DFT results

When an O atom (bonded to 2 In, 1 Ga and 1 Zn; 3.27 Å from the defect) at interstitial H (charge +1; as a hydroxyl; nearest metals Zn at 2.3 Å, Zn at 2.6 Å, Zn at 2.7 Å, In at 2.8 Å and In at 2.8 Å) in In-Ga-Zn oxide (amorphous, 4:2:3 metal atomic ratio) is calculated with HSE06 on r2SCAN geometries (remark: such values missed their lab check; a learned potential made the glass), the quadrupole coupling C_Q of ¹⁷O is 2.78 MHz.